Simulation summary

RbZnI3 (Cmc21) / HSE06 hybrid DFT / calculated least direct gap 4.06 eV / calculated band gap with spin-orbit coupling 3.77 eV
Ho4CdS7 (Cm) / r2SCAN meta-GGA (remark: 4f moments left out) / net moment 0.00 μB/atom
Cu2CdSnTe3Se (Cm) / r2SCAN+rVV10 / shear modulus 21 GPa / Young's modulus 55 GPa
ordered Mg0.75Zn0.25Te (I-42m), temperature: 300 / r2SCAN+rVV10 / lattice thermal conductivity in its best direction at 300 K by the Boltzmann equation in r2SCAN 11.08 W/(m K) / mean lattice thermal conductivity with one isotope of each element at 300 K by the Boltzmann equation in r2SCAN 11.37 W/(m K) / share of the heat-carrying phonons' scattering that is by four-phonon collisions at 300 K by the Boltzmann equation in r2SCAN 18.7 % / free path beyond which half of the heat is carried at 300 K by the Boltzmann equation in r2SCAN 224.9 nm / lattice thermal conductivity along a at 300 K by the Boltzmann equation in r2SCAN 11.08 W/(m K) / lattice thermal conductivity along b at 300 K by the Boltzmann equation in r2SCAN 11.08 W/(m K)
ordered In0.5Al0.5S (P3m1), gap: HSE06, wavelength: 589, thickness: 500 / an independent-particle absorption spectrum with spin-orbit coupling (r2SCAN, with HSE06's shift) / calculated height of the onset of absorption above the band gap with spin-orbit coupling 0.34 eV / refractive index at 589 nm with spin-orbit coupling 3.42 / birefringence at 589 nm with spin-orbit coupling 0.875
Ag6ZnSn (Pmm2) / r2SCAN meta-GGA / net moment 0.00 μB/atom
Cs4IrO4 (C2/m) / Meep, on r2SCAN with the gap of HSE06 / wire-grid extinction ratio at 365 nm 0.3 dB / wire-grid transmittance at 365 nm 96 %
BaAl2O4 (P63) / r2SCAN meta-GGA / density 4.07 g/cm³ / energy above competing phases -22 meV/atom / cohesive energy 6.27 eV/atom